DFT results

Crystal & Symmetry & System & Method & Result \\
\hline
wurtzite AlN & P63mc & B on Al's site next to Ca on Al's site, charge +1, C1 symmetry & RPBE at r2SCAN's lattice & bond length B-N (the shortest at the defect) 1.452 Å \\
GaN & - & B$_{\mathrm{Ga}}$–Ga$_{\mathrm{i}}$, charge +1, Cs symmetry & HSE06 at r2SCAN's lattice & bond length B-N (at the defect) 1.268 Å \\